DFT results

When rhombohedral titanium ruthenium arsenide Ti₂Ru₃As₂ (R3m, rhombohedral) is calculated with HSE06 + SOC, the undoped carriers of each sign (600 K) is 1.2e+16 per cm³ and the undoped carriers of each sign (900 K) is 5.2e+17 per cm³.
We ran r2SCAN + SOC on tetragonal GeSTh (I4/mmm, tetragonal) (remark: The undoped crystal's own electrons and holes change the coefficient by 10 μV/K or more up to 10²¹ per cm³ at 300 K, up to 10²¹ at 600 K and up to 10²¹ at 900 K, and the second set's often at heavier doping and lower temperature too. Those values hang on the overlap, and on giving electrons and holes the same relaxation time. r2SCAN can close a real gap. HSE06 gives these bands no gap) and found that its undoped carriers of each sign (300 K) is 8.9e+20 per cm³, its undoped carriers of each sign (600 K) is 9.1e+20 per cm³ and its undoped carriers of each sign (900 K) is 9.8e+20 per cm³.
We ran HSE06 + SOC on rhombohedral GeI₂La₂ (R3̄m, rhombohedral) and found that its undoped carriers of each sign (300 K) is 4.3e+14 per cm³, its undoped carriers of each sign (600 K) is 5.3e+17 per cm³ and its undoped carriers of each sign (900 K) is 7.7e+18 per cm³.
When tetragonal GeMgP₂ (P4̄m2, tetragonal) is calculated with HSE06 + SOC, the undoped carriers of each sign (600 K) is 4.2e+15 per cm³ and the undoped carriers of each sign (900 K) is 2.3e+17 per cm³.
When hexagonal zirconium telluride ZrTe (P6̄m2, hexagonal) is calculated with HSE06 + SOC, the undoped carriers of each sign (300 K) is 1e+20 per cm³, the undoped carriers of each sign (600 K) is 1.5e+20 per cm³ and the undoped carriers of each sign (900 K) is 2.3e+20 per cm³.
We ran r2SCAN + SOC on half-Heusler LiInGe (F-43m) (remark: The undoped crystal's own electrons and holes change the coefficient by 10 μV/K or more up to 10¹⁸ per cm³ at 300 K, up to 10¹⁹ at 600 K and up to 10²⁰ at 900 K, and the second set's often at heavier doping and lower temperature too. Those values, of which some even have their sign reversed, hang on the gap, and on giving electrons and holes the same relaxation time. r2SCAN can close a real gap) and found that its undoped carriers of each sign (300 K) is 3.8e+17 per cm³, its undoped carriers of each sign (600 K) is 4e+18 per cm³ and its undoped carriers of each sign (900 K) is 1.7e+19 per cm³.
We ran r2SCAN + SOC on orthorhombic strontium calcium magnesium phosphide SrCaMgP₂ (Cmc2₁, orthorhombic) and found that its undoped carriers of each sign (900 K) is 7.6e+15 per cm³.
We ran r2SCAN + SOC on triclinic Ga₂Se₃TeZn (P1, triclinic) and found that its undoped carriers of each sign (900 K) is 1.2e+15 per cm³.
When Ag2GeSiTe4 (Fmm2) is calculated with HSE06 + SOC, the undoped carriers of each sign (300 K) is 1.8e+15 per cm³, the undoped carriers of each sign (600 K) is 3.1e+17 per cm³ and the undoped carriers of each sign (900 K) is 2.6e+18 per cm³.
When LiPrGe (P-62m) is calculated with HSE06, the undoped carriers of each sign (300 K) is 5.3e+18 per cm³, the undoped carriers of each sign (600 K) is 2.5e+19 per cm³ and the undoped carriers of each sign (900 K) is 6.5e+19 per cm³.
When tetragonal silver magnesium tin selenide Ag₂MgSnSe₄ (I4̄, tetragonal) is calculated with HSE06 + SOC, the undoped carriers of each sign (900 K) is 1.1e+16 per cm³.
When cubic AuF₆Sb (Fm3̄m, cubic) is calculated with r2SCAN + SOC (remark: The undoped crystal's own electrons and holes change the coefficient by 10 μV/K or more up to 10²⁰ per cm³ at 600 K and up to 10²⁰ at 900 K, and the second set's often at heavier doping and lower temperature too. Those values, of which some even have their sign reversed, hang on the gap, and on giving electrons and holes the same relaxation time. r2SCAN usually makes a gap too narrow. HSE06 gives these bands a gap of 1.70 eV), the undoped carriers of each sign (300 K) is 1.9e+16 per cm³, the undoped carriers of each sign (600 K) is 3.6e+18 per cm³ and the undoped carriers of each sign (900 K) is 2.4e+19 per cm³.
When tetragonal silver mercury indium sulfide AgHg₂InS₄ (I4̄2m, tetragonal) is calculated with HSE06 + SOC, the undoped carriers of each sign (600 K) is 2.8e+15 per cm³ and the undoped carriers of each sign (900 K) is 1.1e+17 per cm³.
We ran HSE06 + SOC on tetragonal potassium magnesium antimonide KMgSb (P4/nmm, tetragonal) and found that its undoped carriers of each sign (900 K) is 1.8e+15 per cm³.
We ran HSE06 + SOC on cubic ordered Ga₀.₈₇₅Al₀.₁₂₅As (F4̄3m, cubic) and found that its undoped carriers of each sign (900 K) is 2.4e+15 per cm³.
We ran r2SCAN + SOC on monoclinic Cu₂GeHgS₂Se₂ (C2, monoclinic) (remark: The undoped crystal's own electrons and holes change the coefficient by 10 μV/K or more up to 10¹⁹ per cm³ at 300 K, up to 10²⁰ at 600 K and up to 10²⁰ at 900 K, and the second set's often at heavier doping and lower temperature too. Those values, of which some even have their sign reversed, hang on the gap, and on giving electrons and holes the same relaxation time. r2SCAN usually makes a gap too narrow. HSE06 gives these bands a gap of 0.74 eV) and found that its undoped carriers of each sign (300 K) is 5.3e+17 per cm³, its undoped carriers of each sign (600 K) is 4e+18 per cm³ and its undoped carriers of each sign (900 K) is 1.3e+19 per cm³.
When MgHg2Te3 (Cmc21) is calculated with HSE06 + SOC, the undoped carriers of each sign (600 K) is 2.9e+15 per cm³ and the undoped carriers of each sign (900 K) is 8.8e+16 per cm³.
We ran HSE06 + SOC on AlB2-type B₂Hf and found that its undoped carriers of each sign (300 K) is 1.4e+21 per cm³, its undoped carriers of each sign (600 K) is 1.4e+21 per cm³ and its undoped carriers of each sign (900 K) is 1.5e+21 per cm³.
We ran r2SCAN + SOC on hexagonal calcium indium phosphide CaIn₂P₂ (P6₃/mmc, hexagonal) (remark: The undoped crystal's own electrons and holes change the coefficient by 10 μV/K or more up to 10¹⁸ per cm³ at 900 K, and the second set's often at heavier doping and lower temperature too. Those values hang on the gap, and on giving electrons and holes the same relaxation time. r2SCAN usually makes a gap too narrow. HSE06 gives these bands a gap of 1.12 eV) and found that its undoped carriers of each sign (600 K) is 7.6e+15 per cm³ and its undoped carriers of each sign (900 K) is 2.5e+17 per cm³.
When η-Ni₃Ti is calculated with HSE06 + SOC, the undoped carriers of each sign (300 K) is 1.4e+21 per cm³, the undoped carriers of each sign (600 K) is 1.4e+21 per cm³ and the undoped carriers of each sign (900 K) is 1.5e+21 per cm³.
When monoclinic indium telluride In₂Te₅ (C2/m, monoclinic) is calculated with r2SCAN + SOC (remark: The undoped crystal's own electrons and holes change the coefficient by 10 μV/K or more up to 10¹⁹ per cm³ at 900 K, and the second set's often at heavier doping and lower temperature too. Those values hang on the gap, and on giving electrons and holes the same relaxation time. r2SCAN usually makes a gap too narrow. HSE06 gives these bands a gap of 1.07 eV), the undoped carriers of each sign (600 K) is 2.2e+16 per cm³ and the undoped carriers of each sign (900 K) is 7.1e+17 per cm³.
When Ag2MgGeTe4 (I-42m) is calculated with HSE06 + SOC, the undoped carriers of each sign (300 K) is 2.1e+13 per cm³, the undoped carriers of each sign (600 K) is 4e+16 per cm³ and the undoped carriers of each sign (900 K) is 8.5e+17 per cm³.
When rhombohedral Cs-Ga compound CsGa₇ (R3̄m, rhombohedral) is calculated with HSE06 + SOC, the undoped carriers of each sign (300 K) is 5.7e+20 per cm³, the undoped carriers of each sign (600 K) is 5.8e+20 per cm³ and the undoped carriers of each sign (900 K) is 6e+20 per cm³.
When β-MoSi₂ (P6₂22, hexagonal) is calculated with HSE06 + SOC, the undoped carriers of each sign (300 K) is 7.1e+14 per cm³, the undoped carriers of each sign (600 K) is 4e+17 per cm³ and the undoped carriers of each sign (900 K) is 4.8e+18 per cm³.
We ran HSE06 + SOC on antiperovskite BiMg₃N and found that its undoped carriers of each sign (600 K) is 1e+16 per cm³ and its undoped carriers of each sign (900 K) is 2.7e+17 per cm³.
When hexagonal neodymium palladium arsenide NdPdAs (P6₃/mmc, hexagonal) is calculated with HSE06, the undoped carriers of each sign (300 K) is 4.7e+20 per cm³, the undoped carriers of each sign (600 K) is 5.3e+20 per cm³ and the undoped carriers of each sign (900 K) is 6.1e+20 per cm³.
We ran HSE06 + SOC on SrAg2SiSe4 (I222) and found that its undoped carriers of each sign (600 K) is 9.5e+14 per cm³ and its undoped carriers of each sign (900 K) is 4.2e+16 per cm³.
We ran r2SCAN + SOC on cubic ordered Hg₀.₇₅Zn₀.₂₅S (P4̄3m, cubic) (remark: The undoped crystal's own electrons and holes change the coefficient by 10 μV/K or more up to 10¹⁹ per cm³ at 600 K and up to 10¹⁹ at 900 K, and the second set's often at heavier doping and lower temperature too. Those values, of which some even have their sign reversed, hang on the gap, and on giving electrons and holes the same relaxation time. r2SCAN usually makes a gap too narrow. HSE06 gives these bands a gap of 1.04 eV) and found that its undoped carriers of each sign (300 K) is 1.9e+15 per cm³, its undoped carriers of each sign (600 K) is 3.1e+17 per cm³ and its undoped carriers of each sign (900 K) is 2.3e+18 per cm³.
We ran r2SCAN + SOC on rhombohedral Bi₂GeTe₄ (R3̄m, rhombohedral) (remark: The undoped crystal's own electrons and holes change the coefficient by 10 μV/K or more up to 10¹⁹ per cm³ at 300 K, up to 10²⁰ at 600 K and up to 10²⁰ at 900 K, and the second set's often at heavier doping and lower temperature too. Those values hang on the gap, and on giving electrons and holes the same relaxation time. r2SCAN usually makes a gap too narrow. HSE06 gives these bands a gap of 0.07 eV) and found that its undoped carriers of each sign (300 K) is 1.2e+18 per cm³, its undoped carriers of each sign (600 K) is 1.2e+19 per cm³ and its undoped carriers of each sign (900 K) is 3.9e+19 per cm³.
When triclinic ordered GeSe₀.₈₇₅S₀.₁₂₅ (P1̄, triclinic) is calculated with r2SCAN + SOC (remark: The undoped crystal's own electrons and holes change the coefficient by 10 μV/K or more up to 10¹⁸ per cm³ at 900 K, and the second set's often at heavier doping and lower temperature too. Those values hang on the gap, and on giving electrons and holes the same relaxation time. r2SCAN usually makes a gap too narrow. HSE06 gives these bands a gap of 1.39 eV), the undoped carriers of each sign (600 K) is 2.5e+15 per cm³ and the undoped carriers of each sign (900 K) is 1.9e+17 per cm³.
We ran r2SCAN + SOC on Nb2Ru3Ge2 (R3m) (remark: The undoped crystal's own electrons and holes change the coefficient by 10 μV/K or more up to 10¹⁸ per cm³ at 300 K, up to 10¹⁹ at 600 K and up to 10²⁰ at 900 K, and the second set's often at heavier doping and lower temperature too. Those values, of which some even have their sign reversed, hang on the gap, and on giving electrons and holes the same relaxation time. HSE06 gives these bands a gap of 0.69 eV) and found that its undoped carriers of each sign (300 K) is 1.6e+17 per cm³, its undoped carriers of each sign (600 K) is 6e+18 per cm³ and its undoped carriers of each sign (900 K) is 2.8e+19 per cm³.
When monoclinic Ga₃PTe₃ (Cm, monoclinic) is calculated with r2SCAN + SOC (remark: The undoped crystal's own electrons and holes change the coefficient by 10 μV/K or more up to 10¹⁹ per cm³ at 300 K, up to 10²⁰ at 600 K and up to 10²⁰ at 900 K, and the second set's often at heavier doping and lower temperature too. Those values, of which some even have their sign reversed, hang on the gap, and on giving electrons and holes the same relaxation time. r2SCAN usually makes a gap too narrow. HSE06 gives these bands a gap of 0.38 eV), the undoped carriers of each sign (300 K) is 2e+18 per cm³, the undoped carriers of each sign (600 K) is 1.4e+19 per cm³ and the undoped carriers of each sign (900 K) is 4e+19 per cm³.